According to hybrid DFT (HSE06), Zr2Fe2Al [Immm] (-1.5% uniaxial strain along [100]) (remark: without LO-TO splitting) has a highest zone-center phonon of 337 cm⁻¹. At the DFT-PBEsol level, tetragonal In$_4$C$_2$SSe [I$\bar{4}$] (remark: without LO-TO splitting) shows a highest zone-center phonon of 617 cm⁻¹. According to DFT (r2SCAN), trigonal Ga$_6$N$_2$P$_3$As [P3m1] (+3% biaxial strain in the (0001) plane, other dimensions held) (remark: without LO-TO splitting) has a highest zone-center phonon of 603 cm⁻¹. According to PET-OMAD-S (machine-learned potential), B2NSb [R3m] (remark: without LO-TO splitting) has a highest zone-center phonon of 1087 cm⁻¹.